Calculated properties

bare TiN(100), Br atom (bonded to Ti of the surface) of adsorbed atomic Br, coverage 0.86 per nm²
functional: r2SCAN+rVV10
adsorbate–surface Br–Ti bond length: 2.54 Å
Δz above the uppermost heavy atom of the adsorbate-free surface: 2.6 Å